| compound | space group | system | theory | number of unpaired electrons in the +2 charge state | number of unpaired electrons in the +1 charge state | number of unpaired electrons in the 0 charge state | number of unpaired electrons in the -2 charge state |
|---|---|---|---|---|---|---|---|
| tetragonal InPS₄ | I-4 | Sᵢ | r²SCAN with HSE06 band edges | 0.00 | 1 | 0.00 | 0.00 |